DFT results

Calculations on Ca<sub>2</sub>Cu<sub>3</sub>AuGa<sub>4</sub> [P-4m2, tetragonal] with r2SCAN meta-GGA yield a number of electrons in occupied 4p states per Ga atom of 2.7 and a barycentre of the filled part of the Ga 4p band referenced to the Fermi energy of -2.76 eV. Calculations on Y<sub>6</sub>C<sub>2</sub>Se<sub>2</sub>S [C2/m, monoclinic] with r2SCAN meta-GGA yield a number of electrons in occupied 4d states per Y atom of 2.0, a number of electrons in occupied 2p states per C atom of 3.4, a barycentre of the filled part of the C 2p band referenced to the Fermi energy of -2.27 eV, a number of electrons in occupied 4p states per Se atom of 4.6, a barycentre of the filled part of the Se 4p band referenced to the Fermi energy of -4.58 eV and a number of electrons in occupied 3p states per S atom of 4.6. Calculations on PrAuSn [P6<sub>3</sub>mc, hexagonal] with r2SCAN meta-GGA yield a ħω_p of 1.42 eV, an rms electron group velocity at E<sub>F</sub> of 3.31 ×10⁵ m/s, a product of resistivity and mean free path of 134 ×10⁻¹⁶ Ω m², a minimum plasma energy ħω_p of 0.94 eV, a maximum plasma energy ħω_p of 1.61 eV and a ρλ along the most favorable axis of 123 ×10⁻¹⁶ Ω m². With r2SCAN+rVV10, we obtain for RbAgSe [P-6m2, hexagonal] a hole effective mass in the ab plane of 0.32 m₀ and a c-axis hole mass m<sub>h</sub>,c of 6.9 m₀.